Simulation summary

- NbO(PO$_4$) (niobium oxyphosphate) (P4/n): r²SCAN ε$_∞$ 3.81, frequency of the softest optical mode at the Brillouin-zone center 71 cm^-1, maximum zone-center phonon frequency with LO-TO splitting 1227 cm^-1